DFT results

Formula  Symmetry  Theory  Calculated VBM–CBM gap [eV]
monoclinic Mo$_{2}$V$_{9}$  C2/m  HSE06  0.00